Relaxed structures from a DFT study of interstitial Cu in Bi3SbTe6 (R-3m)

They can include metastable forms and reference structures, such as a clean host or a free molecule. Learned potentials proposed many of the starting structures, and made any amorphous part.

A periodic cell (Bi18CuSb6Te36, charge +1), relaxed in r2SCAN+rVV10 with forces of up to 0.15 eV/Å left:
61
Lattice="-4.3691 -2.5225 -10.4233 8.7383 5.045 -10.4233 0 -15.1351 0" pbc="T T T"
Sb 4.36 -7.501 -18.95
Bi 4.366 -0.026 -18.813
Te 4.367 -10.023 -17.057
Te 2.264 -6.335 -17.112
Te 2.153 1.243 -17.091
Te 4.349 -2.512 -17.013
Cu 4.387 2.526 -16.654
Te 0 -5.045 -14.256
Te -0.004 -12.667 -14.169
Te 2.228 -8.805 -14.187
Te 6.509 -8.806 -14.196
Te 4.362 -5.1 -14.195
Te 2.138 -1.233 -14.168
Te 6.592 -1.234 -14.188
Te 4.357 2.517 -14.077
Sb -0.019 -15.142 -12.498
Bi -2.198 -11.352 -12.478
Sb 4.397 -7.571 -12.515
Bi 0.006 -7.544 -12.482
Bi -2.151 -3.787 -12.471
Bi 2.176 -3.793 -12.481
Bi 6.578 -3.79 -12.482
Bi 2.136 -11.307 -12.405
Bi 4.382 -0.062 -12.404
Bi 6.599 3.81 -12.418
Te -2.181 -13.881 -10.422
Te 2.175 -13.877 -10.396
Te -0.028 -10.073 -10.408
Te 4.373 -10.075 -10.425
Te -2.187 -6.312 -10.437
Te 2.177 -6.31 -10.412
Te 6.55 -6.304 -10.437
Te 4.369 -2.552 -10.41
Te -4.354 -2.513 -10.416
Te -0.004 -2.515 -10.426
Te 8.729 -2.525 -10.412
Te 6.568 1.26 -10.425
Sb 0.052 -5.086 -8.53
Sb 4.291 2.477 -8.522
Bi -2.169 -16.386 -8.356
Bi -0.03 -12.617 -8.352
Bi 2.18 -8.843 -8.358
Bi 6.532 -8.821 -8.39
Bi 2.164 -1.284 -8.354
Bi 6.536 -1.255 -8.36
Bi -2.213 -8.805 -8.34
Bi 4.377 -5.08 -8.341
Te -2.264 -11.37 -6.685
Te 2.249 -11.401 -6.686
Te 0.009 -7.483 -6.689
Te 2.127 -3.844 -6.69
Te 4.357 0.083 -6.686
Te 4.369 -7.584 -6.59
Te -2.128 -3.819 -6.633
Te 0.004 0.002 -6.586
Te 0.004 -10.093 -3.832
Te 2.13 -6.287 -3.77
Te -0.003 -2.572 -3.774
Te 2.229 1.288 -3.772
Sb 0.007 -5.018 -2.093
Bi 0.014 -12.582 -2.046

A periodic cell (Bi18CuSb6Te36, charge -1), relaxed in r2SCAN+rVV10:
61
Lattice="-4.3691 -2.5225 -10.4233 8.7383 5.045 -10.4233 0 -15.1351 0" pbc="T T T"
Sb 4.325 -7.577 -18.793
Bi 4.377 -0.047 -18.804
Te 4.349 -10.021 -17.067
Te 2.063 1.192 -17.122
Te 2.22 -6.324 -17.035
Te 4.336 -2.548 -16.97
Te 0.04 -5.027 -14.303
Te 4.39 2.535 -14.281
Te -0.03 -12.773 -14.16
Te 2.248 -8.8 -14.225
Te 6.507 -8.775 -14.205
Te 4.37 -5.084 -14.234
Te 2.026 -1.207 -14.165
Te 6.611 -1.221 -14.224
Bi 2.2 -11.354 -12.498
Bi 0.025 -7.544 -12.531
Sb 4.402 -7.533 -12.477
Bi -2.147 -3.814 -12.469
Bi 6.587 -3.774 -12.53
Bi 4.372 0.014 -12.5
Bi 6.565 3.792 -12.48
Bi -2.194 -11.319 -12.44
Bi 2.208 -3.808 -12.442
Sb -0.023 -0.014 -12.279
Te 4.365 -10.059 -10.486
Te 6.579 1.244 -10.486
Te -2.208 -13.855 -10.364
Te 0.002 -10.09 -10.424
Te -2.182 -6.31 -10.423
Te 2.186 -6.305 -10.425
Te 6.553 -6.302 -10.425
Te 0.007 -2.552 -10.362
Te 4.369 -2.521 -10.425
Te 2.186 1.262 -10.424
Sb 4.392 -12.596 -8.564
Bi -0.004 -12.628 -8.351
Bi 2.165 -8.801 -8.411
Bi 6.518 -8.798 -8.381
Sb -0.031 -5.08 -8.37
Bi -2.195 -1.268 -8.369
Bi 2.171 -1.258 -8.352
Bi 6.566 -1.293 -8.412
Bi -2.217 -8.838 -8.32
Bi 4.346 -5.068 -8.318
Te 2.337 -11.4 -6.686
Te 4.401 0.161 -6.687
Te -2.239 -11.389 -6.626
Te 0.002 -7.529 -6.615
Te -2.135 -3.836 -6.644
Te 2.123 -3.812 -6.624
Te -0.019 -0.012 -6.569
Te 4.332 -7.585 -6.545
Cu 4.366 -12.607 -5.223
Te 0.034 -10.063 -3.881
Te 2.151 -6.289 -3.813
Te 0.021 -2.591 -3.781
Te 2.306 1.329 -3.722
Sb 0.046 -5.035 -2.054
Bi -0.006 -12.566 -2.046
Te 0.002 -7.567 -0.002
Te 0.001 0.001 -0.001

A periodic cell (Bi18CuSb6Te36, charge +1), relaxed in r2SCAN+rVV10:
61
Lattice="-4.3691 -2.5225 -10.4233 8.7383 5.045 -10.4233 0 -15.1351 0" pbc="T T T"
Sb 4.35 -7.543 -18.793
Bi 4.389 0 -18.805
Te 2.123 -13.854 -17.107
Te 4.351 -10.005 -17.103
Te 2.226 -6.318 -17.098
Te 4.423 -2.541 -17.002
Cu 2.229 -1.272 -16.544
Te 4.385 2.525 -14.269
Te -0.01 -12.675 -14.18
Te 2.232 -8.785 -14.204
Te 6.505 -8.79 -14.204
Te 4.362 -5.098 -14.188
Te 0.015 -5.039 -14.25
Te 6.605 -1.205 -14.208
Te 2.12 -1.23 -14.002
Bi -2.188 -11.341 -12.491
Bi 2.23 -11.349 -12.526
Bi 6.559 -11.336 -12.492
Bi 0.01 -7.554 -12.498
Sb 4.386 -7.554 -12.475
Bi -2.183 -3.795 -12.518
Bi 6.581 -3.754 -12.529
Sb -0.079 -15.074 -12.379
Bi 2.179 -3.86 -12.419
Bi 4.438 0.054 -12.435
Te -2.209 -13.847 -10.418
Te 2.191 -13.843 -10.424
Te 0.012 -10.095 -10.438
Te 4.368 -10.082 -10.446
Te -2.19 -6.286 -10.435
Te 2.185 -6.333 -10.423
Te 6.545 -6.273 -10.436
Te -4.36 -2.528 -10.432
Te -0.031 -2.53 -10.418
Te 4.387 -2.514 -10.431
Te 6.573 1.286 -10.423
Sb 4.343 -12.596 -8.455
Bi -2.132 -8.861 -8.501
Bi 6.544 -8.75 -8.493
Bi 2.099 -1.299 -8.49
Bi -2.196 -16.381 -8.361
Bi -0.012 -12.636 -8.366
Bi 2.206 -8.845 -8.354
Sb -0.01 -5.063 -8.388
Bi 4.342 -5.059 -8.374
Bi 6.567 -1.263 -8.411
Te 2.24 -11.387 -6.672
Te -2.229 -11.349 -6.687
Te 0 -7.524 -6.687
Te -2.119 -3.799 -6.663
Te 2.122 -3.796 -6.69
Te 4.348 0.076 -6.705
Te 4.389 -7.566 -6.625
Te 0.007 -0.012 -6.623
Te 0.007 -10.087 -3.846
Te 2.125 -6.269 -3.78
Te -0.006 -2.579 -3.791
Te 2.238 -13.821 -3.737
Bi -0.004 -12.578 -2.06
Sb 0.024 -5.032 -2.048
Te -0.009 -7.557 -0.021

A periodic cell (Bi18CuSb6Te36, charge +1), relaxed in r2SCAN+rVV10:
61
Lattice="-4.3691 -2.5225 -10.4233 8.7383 5.045 -10.4233 0 -15.1351 0" pbc="T T T"
Sb 4.402 -7.577 -18.819
Bi 4.401 -0.03 -18.82
Te 4.422 -10.02 -17.13
Te 2.27 -6.337 -17.111
Te 2.186 1.229 -17.112
Te 4.398 -2.519 -17.04
Te 0.047 -5.038 -14.295
Te 4.403 2.535 -14.257
Te 0.026 -12.673 -14.199
Te 2.267 -8.794 -14.22
Te 6.535 -8.801 -14.2
Te 4.422 -5.099 -14.212
Te 2.175 -1.214 -14.215
Te 6.679 -1.203 -14.181
Bi -2.156 -11.363 -12.473
Bi 2.23 -11.333 -12.5
Sb 4.427 -7.562 -12.508
Bi 0.048 -7.531 -12.516
Bi -2.117 -3.793 -12.522
Bi 2.236 -3.77 -12.525
Bi 6.629 -3.808 -12.475
Sb 0.045 0.018 -12.508
Bi 4.396 0.05 -12.474
Bi 6.574 3.786 -12.48
Te 0.033 -10.072 -10.45
Te 4.411 -10.088 -10.451
Te -2.144 -6.303 -10.457
Te 2.218 -6.306 -10.47
Te -4.32 -2.531 -10.455
Te 0.03 -2.521 -10.475
Te 2.222 1.265 -10.454
Te -2.147 -13.866 -10.447
Te -4.321 -10.076 -10.438
Te 6.596 -6.301 -10.449
Te 4.406 -2.519 -10.449
Te 6.6 1.267 -10.437
Sb 0.058 -5.03 -8.555
Bi 0.019 -12.604 -8.395
Bi -2.175 -8.809 -8.389
Bi 2.254 -8.825 -8.429
Bi 6.591 -8.846 -8.401
Bi 4.425 -5.087 -8.424
Bi 6.576 -1.264 -8.383
Bi -2.132 -1.235 -8.433
Bi 2.188 -1.233 -8.421
Sb 4.39 2.521 -8.4
Te -2.191 -11.362 -6.681
Te 2.287 -11.369 -6.702
Te 0.07 -7.43 -6.7
Te -2.028 -3.818 -6.698
Te 2.131 -3.836 -6.725
Te 4.397 0.06 -6.688
Te 4.419 -7.576 -6.639
Te 0.031 0.013 -6.641
Cu 0.014 -5.039 -5.254
Te 0.049 -10.095 -3.837
Te 2.096 -6.261 -3.783
Te 0.009 -2.644 -3.798
Te 2.267 1.287 -3.799
Bi 0.059 -12.607 -2.08
Sb 0.023 -5.052 -1.94

A periodic cell (Bi18CuSb6Te36, atomic moments summing to 0.6 μB), relaxed in r2SCAN+rVV10 with forces of up to 0.19 eV/Å left:
61
Lattice="-4.3691 -2.5225 -10.4233 8.7383 5.045 -10.4233 0 -15.1351 0" pbc="T T T"
Sb 4.359 -7.536 -18.892
Bi 4.393 0.024 -18.843
Te 2.25 -6.314 -17.155
Te 4.387 -9.958 -17.141
Te 4.367 -2.491 -17.078
Te 2.355 -13.738 -16.973
Te 4.415 -12.549 -14.283
Te -0.015 -12.631 -14.236
Te 2.233 -8.772 -14.22
Te 6.516 -8.749 -14.227
Te 0.002 -5.067 -14.238
Te 4.359 -5.071 -14.224
Te 2.125 -1.219 -14.238
Te 6.602 -1.2 -14.229
Sb 0.023 -15.088 -12.529
Bi -2.193 -11.303 -12.505
Bi 2.201 -11.32 -12.529
Bi 6.599 -11.296 -12.528
Bi -0.003 -7.55 -12.48
Sb 4.382 -7.545 -12.514
Bi -2.151 -3.751 -12.494
Bi 2.196 -3.77 -12.51
Bi 6.538 -3.745 -12.479
Bi 4.378 0.047 -12.542
Te 2.155 -13.86 -10.474
Te -2.17 -13.835 -10.462
Te 4.382 -10.024 -10.468
Te -2.195 -6.275 -10.47
Te 2.191 -6.291 -10.471
Te 6.55 -6.276 -10.47
Te 0.01 -2.485 -10.461
Te 4.345 -2.471 -10.454
Te 6.58 1.294 -10.478
Te 0.002 -10.086 -10.45
Cu 4.368 -12.582 -10.093
Sb -0.007 -5.022 -8.471
Bi -2.18 -16.359 -8.433
Bi -0.034 -12.588 -8.395
Bi -2.208 -8.791 -8.431
Bi 2.164 -8.776 -8.422
Bi 6.563 -8.765 -8.413
Bi 4.359 -5.031 -8.437
Bi 2.159 -1.258 -8.384
Bi 6.556 -1.254 -8.424
Sb 4.355 -12.589 -7.563
Te -2.27 -11.335 -6.721
Te -0.005 -7.457 -6.729
Te 4.37 -7.531 -6.657
Te -2.097 -3.785 -6.728
Te 2.117 -3.819 -6.716
Te -0.007 -15.107 -6.639
Te 2.006 -11.215 -6.533
Te 4.364 -0.185 -6.53
Te 2.23 -13.819 -3.805
Te -0.044 -10.02 -3.819
Te 2.126 -6.251 -3.802
Te 0.022 -2.541 -3.814
Bi 0.02 -12.548 -2.081
Sb -0.005 -4.992 -2.101
Te 0.012 -15.094 -0.029
Te -0.016 -7.515 -0.049

A periodic cell (Bi18CuSb6Te36, atomic moments summing to 0.6 μB), relaxed in r2SCAN+rVV10:
61
Lattice="-4.3691 -2.5225 -10.4233 8.7383 5.045 -10.4233 0 -15.1351 0" pbc="T T T"
Te 4.392 2.535 -20.775
Sb 4.39 -7.584 -18.783
Bi 4.379 -0.029 -18.772
Te 2.267 -6.357 -17.06
Te 2.144 1.226 -17.078
Te 4.407 -10.026 -17.048
Te 4.374 -2.552 -16.991
Te 0.035 -12.675 -14.176
Te 2.26 -8.778 -14.169
Te 6.53 -8.782 -14.167
Te 4.385 -5.107 -14.181
Te -0.071 -5.019 -14.242
Te 2.158 -1.213 -14.175
Te 6.648 -1.228 -14.155
Te 4.415 2.546 -14.231
Bi -2.148 -11.365 -12.464
Bi 2.243 -11.328 -12.473
Bi 2.193 -3.769 -12.483
Bi 6.612 -3.793 -12.482
Bi 4.415 0.024 -12.455
Bi 6.581 -11.331 -12.449
Bi 0.041 -7.584 -12.41
Sb 4.404 -7.557 -12.442
Sb 0.04 0.006 -12.44
Bi -2.173 -3.801 -12.31
Te 4.404 -2.538 -10.451
Te -2.149 -13.895 -10.399
Te 2.202 -13.856 -10.444
Te -4.344 -10.091 -10.403
Te 0.024 -10.096 -10.4
Te 4.401 -10.088 -10.404
Te -2.148 -6.328 -10.36
Te 2.207 -6.29 -10.404
Te 6.582 -6.307 -10.404
Te 0.027 -2.525 -10.399
Te 6.581 1.26 -10.405
Bi 2.225 -1.249 -8.488
Bi 0.014 -12.603 -8.388
Sb 4.379 -12.576 -8.414
Sb 0.013 -5.051 -8.367
Bi 4.401 -5.076 -8.386
Bi 6.582 -1.291 -8.355
Bi -2.19 -8.855 -8.324
Bi 2.201 -8.824 -8.336
Bi 6.546 -8.819 -8.321
Bi -2.133 -1.274 -8.32
Te 2.187 -3.735 -6.656
Te 4.341 0.033 -6.651
Te -2.205 -11.405 -6.629
Te 2.263 -11.384 -6.648
Te 4.378 -7.559 -6.562
Te 0.024 -7.511 -6.628
Te -2.102 -3.829 -6.629
Te 0.134 -0.034 -6.562
Cu 2.284 -1.268 -5.213
Te 0.042 -10.099 -3.82
Te 2.164 -6.283 -3.73
Te 0.08 -2.558 -3.724
Te 2.24 1.206 -3.725
Bi 0.027 -12.582 -2.005
Sb 0.045 -5.078 -1.974

A periodic cell (Bi18CuSb6Te36, charge -1), relaxed in r2SCAN+rVV10:
61
Lattice="-4.3691 -2.5225 -10.4233 8.7383 5.045 -10.4233 0 -15.1351 0" pbc="T T T"
Sb 4.361 -7.531 -18.921
Bi 4.413 0.043 -18.907
Te 4.402 -9.938 -17.189
Te 2.258 -6.34 -17.17
Te 4.351 -2.474 -17.11
Te 2.569 -13.615 -17.046
Te 0.01 -5.106 -14.259
Te 2.11 -1.2 -14.251
Te -0.014 -12.655 -14.25
Te 4.446 -12.534 -14.232
Te 2.249 -8.795 -14.232
Te 6.504 -8.78 -14.223
Te 4.357 -5.091 -14.229
Te 6.589 -1.173 -14.236
Sb 0.039 -15.08 -12.518
Bi -2.204 -11.287 -12.535
Bi 2.191 -11.338 -12.531
Bi 6.589 -11.298 -12.469
Bi -0.007 -7.559 -12.499
Sb 4.379 -7.598 -12.498
Bi -2.142 -3.752 -12.539
Bi 2.201 -3.78 -12.535
Bi 6.529 -3.744 -12.504
Bi 4.356 0.048 -12.535
Te -4.314 -17.592 -10.481
Te -2.191 -13.839 -10.501
Te -0.013 -10.101 -10.472
Te -2.171 -6.292 -10.518
Te 2.203 -6.286 -10.507
Te 6.545 -6.248 -10.518
Te -0.001 -2.495 -10.5
Te 4.325 -2.477 -10.475
Te 2.223 -13.822 -10.446
Te 4.37 -10.109 -10.423
Te 6.507 1.32 -10.426
Cu 4.363 -12.582 -9.548
Bi -2.146 -16.342 -8.453
Bi -2.224 -8.777 -8.45
Bi 2.143 -8.78 -8.453
Bi 6.585 -8.76 -8.484
Sb -0.001 -5.019 -8.499
Bi 6.547 -1.269 -8.451
Bi -0.032 -12.582 -8.429
Bi 4.364 -5.053 -8.449
Bi 2.167 -1.258 -8.43
Sb 4.394 -12.567 -7.014
Te -2.294 -11.34 -6.753
Te -2.066 -3.786 -6.766
Te 4.371 -7.561 -6.692
Te -0.022 -7.434 -6.748
Te 2.106 -3.834 -6.749
Te 0.013 -15.098 -6.65
Te 1.86 -11.14 -6.572
Te 4.357 -0.341 -6.571
Te 2.234 -13.813 -3.82
Te -0.075 -9.999 -3.841
Te 2.108 -6.24 -3.804
Te -0.01 -2.54 -3.803
Bi 0.019 -12.54 -2.117
Sb -0.054 -4.968 -2.074
Te -0.005 -7.512 -0.084

A periodic cell (Bi18CuSb6Te36, charge +1), relaxed in r2SCAN+rVV10 with forces of up to 0.16 eV/Å left:
61
Lattice="-4.3691 -2.5225 -10.4233 8.7383 5.045 -10.4233 0 -15.1351 0" pbc="T T T"
Sb 4.391 -7.555 -18.81
Bi 4.396 -0.005 -18.758
Te 2.129 -13.84 -17.1
Te 4.39 -10.01 -17.109
Te 2.275 -6.34 -17.1
Te 4.466 -2.587 -16.99
Cu 2.309 -1.263 -16.62
Te 4.431 2.532 -14.267
Te 0.028 -12.677 -14.186
Te 2.27 -8.784 -14.191
Te 6.532 -8.796 -14.196
Te 4.405 -5.12 -14.19
Te 0.06 -5.036 -14.238
Te 6.662 -1.212 -14.207
Te 2.171 -1.225 -14.041
Bi 2.269 -11.354 -12.53
Bi -2.144 -11.343 -12.484
Bi 0.043 -7.55 -12.474
Sb 4.422 -7.561 -12.471
Bi -2.133 -3.792 -12.503
Bi 6.622 -3.76 -12.531
Bi 6.604 3.794 -12.476
Sb -0.029 -15.081 -12.402
Bi 2.234 -3.846 -12.428
Bi 4.481 0.053 -12.438
Te -2.159 -13.871 -10.431
Te -4.338 -10.089 -10.443
Te 0.051 -10.103 -10.436
Te 4.401 -10.089 -10.443
Te -2.16 -6.29 -10.43
Te 2.217 -6.318 -10.42
Te 6.584 -6.285 -10.441
Te -4.325 -2.546 -10.412
Te 0.021 -2.53 -10.418
Te 4.437 -2.512 -10.43
Te 2.236 1.28 -10.43
Te 6.611 1.276 -10.42
Sb 4.358 -12.593 -8.478
Bi -2.092 -8.865 -8.514
Bi 6.581 -8.745 -8.501
Bi 2.149 -1.307 -8.486
Bi 0.025 -12.646 -8.371
Bi 2.233 -8.833 -8.362
Sb 0.015 -5.071 -8.4
Bi 4.379 -5.057 -8.377
Bi -2.158 -1.256 -8.357
Bi 6.601 -1.278 -8.4
Te -2.197 -11.367 -6.699
Te 2.275 -11.385 -6.685
Te 0.034 -7.522 -6.691
Te -2.086 -3.811 -6.656
Te 2.153 -3.808 -6.691
Te 4.389 0.085 -6.698
Te 4.418 -7.568 -6.63
Te 0.054 -0.017 -6.62
Te 0.05 -10.099 -3.832
Te 2.167 -6.268 -3.772
Te 0.042 -2.582 -3.774
Te 2.285 1.306 -3.747
Bi 0.035 -12.594 -2.057
Sb 0.068 -5.031 -2.041

A periodic cell (Bi18CuSb6Te36, charge +1), relaxed in r2SCAN+rVV10 with forces of up to 0.36 eV/Å left:
61
Lattice="-4.3691 -2.5225 -10.4233 8.7383 5.045 -10.4233 0 -15.1351 0" pbc="T T T"
Te 4.362 -12.6 -20.826
Bi 4.356 -0.013 -18.8
Sb 4.335 -7.575 -18.206
Te 2.126 1.212 -17.089
Te 4.362 -2.523 -17.033
Te 4.364 -10.145 -16.907
Te 2.119 -6.278 -16.907
Te 0.039 -12.678 -14.205
Te 2.22 -8.813 -14.158
Te 6.497 -8.833 -14.19
Te 4.34 -5.108 -14.183
Te -0.019 -5.044 -14.198
Te 2.157 -1.257 -14.197
Te 6.592 -1.224 -14.195
Te 4.376 2.5 -14.193
Bi -2.129 -11.348 -12.484
Sb 4.373 -7.577 -12.482
Bi 6.551 -3.776 -12.52
Sb 0.048 -0.01 -12.533
Bi 2.214 -11.362 -12.434
Bi -0.002 -7.56 -12.444
Bi -2.188 -3.785 -12.432
Bi 2.181 -3.791 -12.445
Bi 4.383 -0.004 -12.44
Bi 6.559 3.777 -12.446
Te 6.522 -6.325 -10.453
Te -2.106 -13.929 -10.441
Te 2.163 -13.876 -10.403
Cu -4.282 -12.673 -10.353
Te -0.007 -10.107 -10.405
Te 4.379 -10.084 -10.407
Te -2.198 -6.336 -10.408
Te 2.2 -6.314 -10.408
Te -0.021 -2.523 -10.403
Te 4.373 -2.536 -10.407
Te 8.726 -2.508 -10.445
Te 6.548 1.237 -10.404
Bi -2.21 -8.826 -8.36
Bi 2.174 -8.846 -8.359
Sb -0.024 -5.061 -8.416
Bi 4.319 -5.07 -8.371
Bi -2.18 -1.285 -8.357
Bi 2.163 -1.274 -8.379
Bi 6.531 -1.236 -8.374
Sb 4.353 2.509 -8.417
Bi -0.007 -12.642 -8.338
Bi 6.523 -8.844 -8.349
Te 2.25 -11.395 -6.652
Te -0.003 -7.506 -6.663
Te -2.126 -3.832 -6.668
Te 2.106 -3.826 -6.674
Te 4.366 0.069 -6.679
Te 4.348 -7.578 -6.602
Te 0.001 -0.023 -6.594
Te -2.156 -11.327 -6.481
Te 0.029 -10.082 -3.828
Te 2.145 -6.278 -3.768
Te 2.248 1.255 -3.779
Te -0.008 -2.595 -3.748
Bi 0.025 -12.623 -2.098
Sb 0.015 -5.049 -2.077

A periodic cell (Bi18CuSb6Te36, atomic moments summing to 0.6 μB), relaxed in r2SCAN+rVV10:
61
Lattice="-4.3691 -2.5225 -10.4233 8.7383 5.045 -10.4233 0 -15.1351 0" pbc="T T T"
Sb 4.354 -7.545 -18.828
Bi 4.31 0.037 -18.751
Te 2.052 -13.876 -17.106
Te 4.392 -9.993 -17.145
Te 2.236 -6.313 -17.086
Te 4.352 -2.493 -17.009
Te -0.02 -12.669 -14.162
Te 4.28 -12.542 -14.18
Te 2.211 -8.785 -14.169
Te 6.525 -8.805 -14.214
Te 4.388 -5.102 -14.204
Te 0.023 -5.033 -14.247
Te 2.128 -1.19 -14.172
Te 6.612 -1.19 -14.127
Bi -2.189 -11.327 -12.48
Bi 6.59 -11.328 -12.53
Bi 0.003 -7.518 -12.461
Sb 4.33 -7.516 -12.451
Bi -2.151 -3.77 -12.473
Bi 2.206 -3.754 -12.498
Bi 6.582 -3.824 -12.455
Sb -0.014 -15.132 -12.44
Bi 2.152 -11.314 -12.423
Bi 4.318 0.09 -12.413
Te 2.239 -6.3 -10.476
Te 6.561 -6.297 -10.452
Te -2.191 -13.854 -10.433
Te 2.146 -13.868 -10.418
Te -0.045 -10.056 -10.387
Te 4.394 -10.092 -10.438
Te -2.198 -6.271 -10.392
Te 0.02 -2.544 -10.433
Te 4.366 -2.503 -10.422
Te 8.724 -2.5 -10.427
Te 6.542 1.296 -10.406
Bi 2.303 -8.868 -8.512
Bi -2.158 -16.341 -8.444
Bi -0.031 -12.606 -8.357
Sb 4.336 -12.627 -8.405
Bi -2.234 -8.818 -8.388
Bi 6.557 -8.814 -8.395
Sb 0.071 -5.107 -8.399
Bi 4.393 -5.044 -8.375
Bi 2.156 -1.259 -8.376
Bi 6.546 -1.227 -8.384
Te -2.264 -11.368 -6.657
Te 2.23 -11.347 -6.69
Te 0.067 -7.63 -6.681
Te 2.139 -3.827 -6.688
Te 4.361 0.08 -6.666
Te -0.01 -15.126 -6.603
Te 4.372 -7.566 -6.631
Te -2.56 -3.497 -6.427
Cu -1.224 -5.556 -6.053
Te 0.004 -10.091 -3.81
Te 0.019 -2.596 -3.768
Te 2.249 1.295 -3.764
Te 2.116 -6.251 -3.747
Bi -0.009 -12.608 -2.07
Sb 0.046 -5.006 -1.964
Te 0.004 0.004 -0.012

A periodic cell (Bi18CuSb6Te36, charge +1), relaxed in r2SCAN+rVV10:
61
Lattice="-4.3691 -2.5225 -10.4233 8.7383 5.045 -10.4233 0 -15.1351 0" pbc="T T T"
Sb 4.353 -7.538 -18.879
Bi 4.375 0.008 -18.819
Te 4.371 -9.978 -17.126
Te 2.248 -6.306 -17.137
Te 4.374 -2.498 -17.067
Te 2.234 -13.814 -16.931
Te 4.4 -12.563 -14.302
Te -0.024 -12.632 -14.228
Te 2.225 -8.751 -14.24
Te 6.516 -8.743 -14.235
Te 4.366 -5.061 -14.22
Te 0.006 -5.035 -14.229
Te 2.127 -1.224 -14.228
Te 6.613 -1.216 -14.239
Bi 2.195 -11.304 -12.555
Sb 4.384 -7.512 -12.552
Bi 4.385 0.035 -12.555
Sb -0.003 -15.103 -12.534
Bi -2.186 -11.314 -12.486
Bi 6.603 -11.289 -12.531
Bi 0.018 -7.541 -12.476
Bi -2.16 -3.757 -12.476
Bi 2.187 -3.753 -12.484
Bi 6.558 -3.734 -12.476
Te 2.143 -13.863 -10.492
Te 4.37 -10.009 -10.487
Te 6.585 1.278 -10.486
Te -2.165 -13.837 -10.443
Te 0.011 -10.071 -10.445
Te -2.204 -6.269 -10.442
Te 2.184 -6.294 -10.443
Te 6.546 -6.294 -10.442
Te 0.014 -2.474 -10.441
Te 4.364 -2.472 -10.446
Te 8.721 -2.48 -10.443
Cu 4.367 -12.57 -10.321
Sb -0.011 -5.023 -8.457
Bi -2.197 -16.37 -8.405
Bi -0.029 -12.601 -8.394
Bi -2.193 -8.8 -8.416
Bi 2.176 -8.778 -8.408
Bi 6.535 -8.778 -8.391
Bi 4.36 -5.016 -8.418
Bi 2.151 -1.245 -8.393
Bi 6.566 -1.244 -8.41
Sb 4.357 -12.587 -7.793
Te -2.251 -11.345 -6.709
Te 0.007 -7.462 -6.712
Te -2.117 -3.789 -6.704
Te 2.127 -3.8 -6.708
Te -0.017 -15.112 -6.64
Te 4.363 -7.52 -6.644
Te 2.136 -11.292 -6.524
Te 4.371 -0.024 -6.524
Te 2.216 -13.822 -3.781
Te -0.018 -10.042 -3.809
Te 2.14 -6.247 -3.797
Te 0.028 -2.548 -3.812
Bi 0.006 -12.556 -2.054
Sb 0.026 -5.008 -2.126
Te -0.005 -15.103 -0.02
